Simulation summary

| Compound | Case | Functional | Remark | Activation barrier relative to the adsorbed reactant [eV] | Transition-state level on the energy profile, with the gas-phase reactant as zero [eV] |
|---|---|---|---|---|---|
| reaction Ru(CH3)Cp(CO)2* → Ru(CH3)(CO)2* + (Cp)* on Ru(0001) precovered with 7.5 NH per nm² | surface cell area 1.59 nm² | optB88-vdW//rev-vdW-DF2 | the same calculation in rev-vdW-DF2 missed its lab check on clean surfaces' barriers; the layer has a lower arrangement that the search missed; DFT didn't follow the whole path; an earlier saddle may be higher | 1.71 | -0.31 |